First-principles data

With r2SCAN+rVV10, we obtain for orthorhombic BiF3(010) on a PbFCl-type BaHCl(001) substrate a work of separation of 0.448 J/m², a shortest distance across of 2.75 Å and an interface dipole of 0.164 eV.
Calculations on a film of Cu(111) on TaN-terminated ε-TaN-type TaN(11−21) with r2SCAN+rVV10 yield a work of separation of 2.62 J/m², a work of adhesion (at most twice the metal's surface energy) of 2.62 J/m², a contact angle of 65.5 degrees and a spacing of 1.99 Å.
Calculations on the cubic ScPt(110)/cubic CoCr2O4(110) interface with r2SCAN+rVV10 with HSE06 band edges (remark: this method failed a lab check: a barrier's change between two metals on one substrate) yield an electron barrier of 1.46 eV and a hole barrier of 2.39 eV.
With r2SCAN+rVV10 with HSE06 band edges, we obtain for the fcc Rh(111)/trigonal SrSb2O6(11-20) interface (remark: this method failed a lab check: a barrier's change between two metals on one substrate) an electron barrier of 1.62 eV and a hole barrier of 3.23 eV.
Calculations on hexagonal Tc(10-11) on an orthorhombic ZrSi(111) substrate with r2SCAN+rVV10 yield a work of separation of 4.81 J/m², a shortest distance across of 2.46 Å and a contact potential of 0.624 eV.
Calculations on monoclinic ScAl3N4(010) [wurtzite (11-20)] on a hexagonal WSe2(0001) substrate with r2SCAN+rVV10 yield a work of separation of 0.412 J/m², a shortest distance across of 3.00 Å and an interface dipole of -0.0723 eV.
Calculations on P-3m1 Ag2F(01-11) on P21/m HfSe3(001) with r2SCAN+rVV10 yield a shortest distance across of 2.73 Å and an interface dipole of -0.596 eV.
Calculations on orthorhombic AlO2H(100) on a cubic BaS(100) substrate with r2SCAN+rVV10 yield a work of separation of 0.624 J/m², a shortest distance across of 2.34 Å and an interface dipole of 0.243 eV.